Within LAK on r2SCAN geometries, a Zn atom (neighbours O at 1.80, 1.88 and 2.09 Å; nearest metal Ga at 2.83 Å; 2.53 Å from the defect) at an O vacancy (charge +2; the missing O was bonded to 1 In and 2 Zn; nearest metals In at 2.3 Å, Zn at 2.5 Å, Zn at 2.8 Å, Ga at 3.2 Å and Ga at 3.4 Å) in amorphous InGaZnO4 of low density (4.75 g/cm³) (remark: such values missed their lab check; a learned potential made the glass) is found to have a ⁶⁷Zn C_Q of -48.1 MHz and an asymmetry parameter η of the electric field gradient tensor of 0.76.